formula; case; functional; remark; result
perovskite BaZrO₃:(Bi,K) with 1 Bi and 1 K on the Ba sublattice, 8 formula units; lowest arrangement found, stress-free, space group Pm; DFT-PBEsol; not checked against measurements; "lowest zone-center optical phonon (40-atom cell, no LO-TO splitting) 50 cm-1; highest zone-center optical phonon (40-atom cell, no LO-TO splitting) 790 cm-1"
anatase-type TiO₂–GeO₂ superlattice with (001) stacking; 2 and 1 cation planes in turn, stress-free, space group C2/c; DFT-PBEsol; not checked against measurements; "lowest zone-center optical phonon (36-atom cell, no LO-TO splitting) 50 cm-1; highest zone-center optical phonon (36-atom cell, no LO-TO splitting) 810 cm-1"